Calculated properties

[the study of a defect (r2SCAN+rVV10, against HSE06's band edges)] trigonal WAsPSe₂ (space group #156), H at an interstitial site: defect formation energy at mid-gap under the most favorable growth conditions = 1.67 eV
[DFT (r2SCAN)] hexagonal Gd₂Co₂I (space group #194): E_f = -0.58 eV atom⁻¹
[hybrid DFT (HSE06)] monoclinic Lu₂Ge₂O₇ (lutetium digermanate) (space group #12): calculated direct band gap = 5.75 eV
[hybrid DFT (HSE06)] BaGe3SiO9 (space group P3): E_f = -2.23 eV atom⁻¹